F-covered Al(111) at a coverage of 1.2 F atoms/nm², starting from the clean surface, reaction HF(g) → F(surface) + 1/2 H2(g), 0.83 nm² cell / r²SCAN+rVV10 (remark: this method missed its lab check) / average ΔE of reaction over the coverage range from zero to the present coverage: -1.39 eV
non-crystalline Ga₂O₃, Ga atom (bonded to 4 O at 1.81 to 1.90 Å) (the higher in coupling of 2 such), defect-free, quenched sample 1 / LAK on r²SCAN geometries (remark: such values missed their lab check; a learned potential made the glass) / NQCC C_Q for Ga-71: 22.4 MHz
a-Al₂O₃/a-InGaZn₄O₇ stack, Al atom (bonded to 4 O at 1.79 to 2.08 Å and 1 H at 1.79 Å; bonded to the added H; 0.3 Å into the amorphous InGaZn4O7 from the interface) at an O vacancy with added 2 H (charge +2; 1.2 Å into the amorphous Al2O3 from the interface) in a stack / r²SCAN ΔSCF on HSE06 geometries (remark: atoms' shifts narrowly missed their lab check; one small model of the interface; includes a wider rearrangement of the stack; the frozen core made Al's shifts 12% off in test molecules) / Al 2p core-level shift relative to the same atom in the defect-free structure: 0.67 eV
a-HfO₂ slab with 6.7 surface OH per nm², reaction EtSH → SEt* + H* (by S-H scission; EtSH = ethanethiol), 1.19 nm² cell, gas at 10 Pa / transition-state theory on r²SCAN+rVV10 (remark: this method missed its lab check on sticking probabilities; one patch of a glass that a learned potential made; other bonds change too; with estimated vibrations) / log₁₀ of the Arrhenius prefactor for the surface reaction starting from the adsorbed state, in s⁻¹, at 250 °C: 12.5 / common logarithm of the forward reaction rate coefficient (per second, from the adsorbed state) at 250 °C: 9.7
gaseous AgCl(PMe3), name: chloro(trimethylphosphine)silver / ωB97X-D3(BJ) / Hirshfeld charge q(Ag): 0.19 e / Hirshfeld charge q(Cl): -0.48 e / Hirshfeld charge on the trimethylphosphine ligand: 0.29 e
aqueous cleavage of the Si-Sb bond of SiH2(OH)-SbH2 (a cluster model of antimony-doped silicon) by HF, 3 further explicit waters, etchant at 1 mol/L, associative path / PBE0-D3(BJ)/SMD//B3LYP-D4 (remark: this method missed its lab check; in ωB97M-V/SMD it lies below a neighboring minimum, so is no barrier from that side) / G(TS2) − G(separated reactants) for the Si–Sb bond-breaking step at 25 °C: 51.0 kJ mol⁻¹ / free energy of the H-transfer transition state TS3 relative to the isolated reactants at 25 °C: 34.3 kJ mol⁻¹
SiHF on the Si-terminated (110) surface of Mo₅Si₃ / optB88-vdW//rev-vdW-DF2 (remark: the same calculation in rev-vdW-DF2 missed its lab check) / formation energy taking HF(g), SiH₄(g) and H₂(g) as reference states: -2.01 eV
cadmium(II) telluride [F4̄3m], (110) APB, after sliding sideways from the ideal structure, with 2×10²⁰ free electrons per cm³ / PBEsol on r²SCAN geometries (remark: not checked against measurements) / planar fault energy: 866 mJ/m²
gaseous TaCl5(SMe2)⁺, doublet, in loosely held pieces, cation of: pentachloro(dimethyl sulfide)tantalum / ωB97X-D3(BJ) (remark: DFT may falsely share the charge between the ion's pieces) / zero-point vibrational energy: 2.284 eV
Ru substituting for one Ti atom at a depth of 4.2 Å in Al-terminated γ-TiAl(110), indices of the four-atom cell / rev-vdW-DF2 / signed vertical distance of Ru above the clean slab's top atoms: -4.16 angstrom / displacement Δr of Ru from its nominal lattice site: 0.00 angstrom / nearest-neighbor Ru–Ti distance: 2.74 angstrom / nearest-neighbor Ru–Al distance: 2.78 angstrom / Ru Bader charge: -2.10 e / largest shift in a host atom's position: 0.10 angstrom
α-cristobalite SiO2(101) with 4.9 single silanols per nm², reaction O-HfCl3* + OH → O-HfCl2(OH)* + Cl (ligand's substitution by a radical; following O-H* + HfCl4 → O-HfCl3* + HCl; the grafted Hf is bonded to one O and one OH of the surface), 1.63 nm² cell / transition-state theory on rev-vdW-DF2//r²SCAN+rVV10 (remark: not checked against measurements; a lower path may exist; an electron probably moves on adsorption; the products lie above the transition state; the saddle may be that of another motion; the surface has already gained unpaired spins) / log k (base 10, s⁻¹) referenced to the adsorbed state, T = 100 °C: 3.2 / log k (base 10, s⁻¹) referenced to the adsorbed state, T = 200 °C: 5.0 / log k (base 10, s⁻¹) referenced to the adsorbed state, T = 300 °C: 6.2 / log k (base 10, s⁻¹) referenced to the adsorbed state, T = 400 °C: 7.0
aluminium nitride, carbon incorporated on the aluminum sublattice, charge -1, C relaxed off the site, no free-carrier scattering, 1e20 defects/cm³, 300 K, relaxation-time approximation / r²SCAN + T-matrix and Boltzmann transport (remark: this method missed its lab check on dopants that give free carriers; the defect's scattering is probably a little low) / frequency at which the cumulative κL reaches 50% of its total: 3.4 THz / phonon mean free path at 50% cumulative thermal conductivity: 570 nm
imidazole adsorbed on bare Cu2O(111), coverage 0.81 per nm², intact / rev-vdW-DF2//r²SCAN+rVV10 / electronic adsorption energy ΔE_ads, exothermic negative: -1.78 eV
splitting of surface-bound MoO₂Br₂ into surface-bound MoOBr₂ and one oxygen adatom on the (001) face of beta-Mo₂N terminated by molybdenum and nitrogen / rev-vdW-DF2 (remark: this method puts whole depositions too far uphill) / reaction energy E_rxn, non-interacting separate adsorbates: 1.30 eV
oxygen vacancy after Cl addition in the near-interface region of Al₂O₃ (amorphous) on In₂O₃(001) (bixbyite), 2.4 Å into the bixbyite In2O3 from interface 1 / HISS (remark: one site in one model; not checked against measurements) / ΔE_rxn of passivation at EF = (Ec + Ev)/2 of bixbyite In₂O₃ (reference: Cl₂ molecules, negative = exothermic): -0.15 eV / passivation reaction energy (negative if exothermic) from HCl, releasing 1/2 H2 (Fermi level at mid-gap of bixbyite In2O3): 0.87 eV
InGaZnO₄ in a low-density amorphous state at 4.75 g/cm³, Ga atom (bonded to 4 O at 1.83 to 1.85 Å), defect-free, quenched sample 2 / HSE06 on r²SCAN geometries (remark: such values missed their lab check; a learned potential made the glass) / NQCC C_Q for Ga-71: -11.8 MHz